Computed values

* gaseous MoCp(allyl)(CO)⁻, doublet, anion of: (allyl)(carbonyl)(cyclopentadienyl)molybdenum: ωB97X-D3(BJ) Hirshfeld spin population on the allyl ligand 0.06, Hirshfeld N_α − N_β for the carbonyl ligand 0.06